* initially clean TiN(100) after adsorption of 2.8 O atoms per nm², removal of one surface atom as TiO2(g), surface area of 0.71 nm² per cell: RPBE//r2SCAN+rVV10 (remark: not checked against measurements; a rebuilt layer, which a real surface needn't reach; an upper bound) removal energy at the easiest site found, with any ligands taken from the surface 5.17 eV
* AlBr2 adsorbed on the Al-terminated Al3Ti(110) surface: r2SCAN+rVV10//rev-vdW-DF2 (remark: the same calculation in rev-vdW-DF2 missed its lab check) formation energy, ΔE_form, using solid Al, HBr gas and H2 gas as references -3.73 eV
* transition state in the aqueous oxidation of the Ge-Si bond of GeH2(SiH3)-SiH3 (a cluster model of SiGe) by peracetic acid with HF, 3 further explicit waters, etchant at 1 mol/L, its parts already together, one-step oxidation; at this point: Ge-O forms, Si-O forms, Ge-Si breaks, O-O breaks and 2 H transfers: B3LYP-D4/C-PCM length of the Ge–Si bond to the leaving group 2.492 Å, magnitude of the unstable-mode frequency 528 cm⁻¹, length of the partially formed Ge-O bond 2.698 Å, bond angle between the attacking and departing groups 42 deg
* non-crystalline SiO2 with 4.1 surface OH groups per square nanometer, 1-hexyne adsorbed, A = 1.45 nm² per cell: r2SCAN+rVV10 (remark: one patch of a glass that a learned potential made; the slab has a lower form) supercell dipole moment change due to adsorption, positive when the positive end points to the vacuum 0.06 e Å, ZPE correction to E_ads 0.03 eV, entropy of adsorption in the harmonic approximation at 250 °C and 1 bar -173 J/(mol K)
* a free-standing (001) film of 4 cation layers cut from polar orthorhombic (Pca21) HfO2, polar axis c, with 2 H2O taken up on each face and 1 × (H⁺ taken off on the positive face and H⁺ added on the negative face) per 26 Å² cell: r2SCAN+rVV10 (remark: not checked against measurements; sensitive to the arrangement of H; the k-mesh can miss a band edge) ionization energy at the positive polar face 6.03 eV, ionisation energy at the polarisation's negative face 5.47 eV, EA (positive polar face) 1.20 eV, depth of the conduction band minimum below the vacuum level of the negative polar face 0.64 eV, computed band gap (counting any surface states) 4.83 eV
* GeTe (germanium telluride) (space group R3m), polar rhombohedral structure, in tension along [0001], other stresses relaxed: DFT (PBEsol) (remark: the same calculation in r2SCAN missed its lab check; the functionals may not fail in the same way) theoretical tensile strength, taken at the first true-stress peak 3.16 GPa
* amorphous InGaZnO4 of low density (5.53 g/cm³), O atom (of a hydroxyl; neighbours Zn at 2.02 Å (which has 4 O), Zn at 2.06 Å (4 O), Zn at 2.10 Å (4 O); H at 0.972 Å; 0.97 Å from the defect) at interstitial H (charge -1; as a hydroxyl; nearest metals Zn at 2.4 Å, Zn at 2.5 Å, Zn at 2.6 Å, In at 3.3 Å and Ga at 3.4 Å): LAK on r2SCAN geometries (remark: such values missed their lab check; a learned potential made the glass; it may ionize in a larger cell; metals trap two of the electrons, and in HSE06 such forms are almost never as stable as charge +1; includes a lasting rearrangement of the glass) oxygen-17 quadrupolar coupling C_Q -6.53 MHz, quadrupole asymmetry parameter η 0.35
* crystalline germanium (Fd-3m) doped to 1.4×10²¹ cm⁻³ with substitutional tin (3.12 atomic percent), neutral dopants on a regular lattice, r2SCAN cell of the dopant-free crystal, SOC off, L valley used for the CBM: HSE06 on r2SCAN geometries (remark: not checked against measurements) conduction band energy at the Γ point with respect to the CBM in the pristine host -0.047 eV, Δ(EΓ − Ec) of the Γ conduction valley on doping 0.020 eV, conduction valley offset ΔEΔ from the band edge at k/kX = 0.81 in the undoped crystal 0.323 eV, Δ-valley shift with respect to the CB edge due to doping (valley at 0.81 of Γ→X) -0.038 eV
* clean Ru(0001), reaction Ru(tmm)(CO)3 → Ru(tmm)(CO)2* + CO* (Ru(tmm)(CO)3 = tricarbonyl(trimethylenemethane)ruthenium) at a full inhibitor layer of pyridine (bound by pyridine → pyridine*; 2.5 per nm²), less one molecule per cell,, 1.57 nm² periodic slab, gas held at 10 Pa: transition-state theory on optB88-vdW//r2SCAN+rVV10 (remark: not checked against measurements; with estimated vibrations) base-10 logarithm of the per-site net rate in s⁻¹ at 150 °C, assuming no competing reactions 4.2, base-10 logarithm of the per-site net rate in s⁻¹ at 250 °C, assuming no competing reactions 4.2, base-10 logarithm of the per-site net rate in s⁻¹ at 350 °C, assuming no competing reactions 4.1
* GaN(0001), with three Cl for every four top Ga atoms, etch step *GaCl + HCl(g) → *GaCl-Cl + H (on 1 N) (HCl splitting its H-Cl bond), reactant-state bonds at one N centre: r(N–Ga) = 1.93/1.94/1.95/1.98 Å, cell area = 1.05 nm²: RPBE//r2SCAN+rVV10 (remark: not checked against measurements; a higher saddle may lie on the way; a lower path may exist; the polar slab has an unscreened field; the saddle covers only a later part of the step) activation barrier relative to the adsorbed state 2.98 eV, ETS relative to the separated reactants 3.03 eV, overall energy barrier (largest energy rise from any state to any later state) 3.03 eV
* Pca2_1 Hf0.5Zr0.5O2 (011) slab in vacuum (12 cation layers), c as the polar axis, Hf and Zr alternating plane by plane, 1 by 2 supercell of area 75 Å² with 1 O²⁻ shifted to its positive face from its negative face: r2SCAN+rVV10 (remark: not checked against measurements) surface energy σ (mean of both faces) 1.89 J/m^2, total energy relative to the bulk m-phase (P21/c) 406.5 meV per cation, energy of the parent bulk crystal relative to the bulk monoclinic (P21/c) phase 38.7 meV per cation, vacuum level (VL) offset of the +P face with respect to the −P face -0.01 eV
* diamond cubic Si (space group Fd-3m), vacancy of Si, net spin 0 μB at charge 0 and 1 μB at charge -1: hybrid DFT (HSE06) (remark: the spin is unsure; such barriers missed their lab check, and real ones can be far lower) Marcus barrier height for electron trapping at the defect with charge 0 0.03 eV, Marcus activation energy for hole capture by the defect in charge state -1 0.40 eV